Simulation summary

r²SCAN gives triclinic strontium metagermanate (SrGeO3) [P-1, No. 2] a formation energy from the elements of -2.52 eV/atom.
r2SCAN+rVV10 gives tetragonal PbBiS2F [P4/nmm, No. 129] a volume of 22.5 Å³ per atom.
an optimally tuned hybrid with spin-orbit coupling predicts that cubic bismuth tin oxide has a computed electronic band gap of 3.68 eV. Experimentally, Bi2Sn2O7 (phase not stated) has an optical gap of 2.75 eV (Tauc plot, hydrothermal powder, UV-vis diffuse reflectance).
GGA-PBEsol predicts that tetragonal Ga2GeTe [I-42d, No. 122] has a B0 of 52 GPa.
r²SCAN gives double perovskite LiSm2IrO6 a density ρ of 8.43 g/cc and a formation energy with respect to competing phases of -19 meV atom⁻¹.
r2SCAN+rVV10 gives monoclinic SrGeN2 [P2_1/c, No. 14] a shear modulus of 34 GPa and a Young's modulus of 92 GPa.
the study of doping limits (r2SCAN, against HSE06's band edges) gives triclinic ordered AgCd0.5Zn1.5GaS4 [P1, No. 1] an n-type pinning energy below the CBM of 0.727 eV and a p-type doping limit above the VBM of 0.68 eV.
r2SCAN+rVV10 predicts that monoclinic strontium monoaluminate has a shear modulus of 49 GPa and a Young's modulus of 124 GPa.